Mo(110)-(2×1) with 0.5 ML of O in threefold hollow sites, surface Mo atom (bonded to H, O and 10 Mo; 1.2 Å below the adsorbate-free surface's top heavy atom) beside reacted B2H6 (split into B2H5 (on Mo and O) and H (on Mo)), adsorbed at an areal density of 0.89/nm² by r2SCAN on r2SCAN+rVV10 geometries (remark: other products may be lower) → Bader effective charge of molybdenum in the ground state 0.36 e, Bader charge on Mo in the core-hole state, including the charge of the hole -0.09 e